Computed values

In7As4Sb3 (space group #1), Cd substituting for In (site 2 of 4), 1 in every 14 substituted | DFT-r2SCAN | lattice parameter along the a axis: 6.301 Å | cell length b: 7.712 Å | lattice constant c: 9.938 Å | ⟨dNN⟩ (dopant site, 4-fold coordination): 2.694 Å | volume change per atom: -0.542 %
HfZrS3Se (space group #156), As substituting for S (site 1 of 3), 1 in every 12 substituted | PBE+D3(BJ) | lattice parameter along the a axis: 3.642 Å | lattice constant c: 11.51 Å | ⟨dNN⟩ (dopant site, 3-fold coordination): 2.689 Å | volume change per atom: -1.244 %